Calculated properties

With r2SCAN+rVV10, we obtain for vacancy-compensated Pb-doped Hf0.5Zr0.5O2 in the antipolar Pbca structure, 6.25% Pb on cation sites, 3.12% V_O on O sites (0 GPa, Hf15Zr15Pb2O62 quasirandom supercell, single configuration) a Pb effective coordination number of 5.5, a mean Pb bond length of 2.431 Å, a Hf effective coordination number of 6.6, a mean Hf bond length of 2.125 Å, a Zr effective coordination number of 6.6 and a mean Zr bond length of 2.146 Å.
Calculations on ZrO2:Pb (9.38 cat%) in the monoclinic P21/c phase with compensating V_O on 4.69% of sites (0 GPa, Zr29Pb3O61 quasirandom supercell, single configuration) with r2SCAN+rVV10 yield a Pb effective coordination number of 5.2, a mean Pb bond length of 2.397 Å, a Zr effective coordination number of 6.4, a mean Zr bond length of 2.133 Å, an O effective coordination number of 3.3 and a mean O bond length of 2.140 Å.